Calculated properties

Calculations on a substitutional Sr impurity at the La site in ScLaC (Pmmn) (site fraction 1/12) with SevenNet-l3i5 (machine-learned potential) (remark: doubtful: it relaxed to a cell whose proportions differ from the given one's by over 8%) yield a substitution energy of 0.26 eV. With MS1, we obtain for neutral Ta on the Sn site in Pt2Sn2TaSe10 (P-3m1) (45-atom cell, μi = μi(pure element)) (remark: doubtful: it includes the strain energy of another functional's geometry) a formation energy of -1.05 eV. With GAM, we obtain for a neutral Zr vacancy defect (14-fold site) in CoZr6Se2 (P31m) (27-atom cell, μi = μi(pure element)) (remark: doubtful: it includes the strain energy of another functional's geometry) a formation energy of 3.02 eV. Calculations on the (010) surface of BaCaNi (P21/m) (10.4 Å film) with r²SCAN yield a mean distance to the nearest neighbour of 2.698 Å, a distance between the film's outermost nuclei of 8.965 Å and a shortest distance between two atoms of 2.283 Å. Calculations on a substitutional B impurity at the C site (site 1 of 3) in V2Nb2C3 (R3m) (site fraction 1/12) with r²SCAN yield a substitution energy of 0.47 eV. With PET-MAD-S 1.6 (machine-learned potential), we obtain for Ir6Ti3HfSc4 (Cm) a transverse speed of sound in a polycrystal of 2.395 km/s and an elastic Debye temperature of 304.6 K. Calculations on Fe5Ga3N (I4mm) with OFR2 yield a density of states within about 0.4 eV of the Fermi level of 0.892 states/eV per atom, a spin polarisation near the Fermi level of -28.01 % and a largest spin moment on one atom of 1.749 μB. With MS1, we obtain for a (1 0 0)-oriented SnGaAu2La surface (P4/nmm) (film 6.8 angstroms in thickness) a density of states within about 0.2 eV of the Fermi level of 0.651 states/eV per atom. Calculations on In2Ag2MgSr (P-3m1) with PET-OMat-S (machine-learned potential) yield a bulk modulus of 41 GPa. Calculations on a substitutional In impurity at the Sc site (site 2 of 2) in Sc2S3 (scandium(III) sulfide) (Fddd) (site fraction 1/16) with HSE06 yield a calculated widest gap near the Fermi level of 2.002 eV and a calculated gap between filled and empty levels of 2.002 eV. As measured, undoped Sc2S3 (Fddd) has a band gap of 2.8 eV. With PBEsol, we obtain for a (1 0 0)-oriented AgTiZr surface (P4/nmm) (film 10.4 angstroms in thickness) a work function of 3.61 eV. Calculations on a substitutional Al impurity at the Si site in ZnAg2SiTe4 (I-42m) (site fraction 1/5) with r2SCAN+D3(BJ) (remark: doubtful: it includes the strain energy of another functional's geometry) yield a substitution energy of -1.18 eV.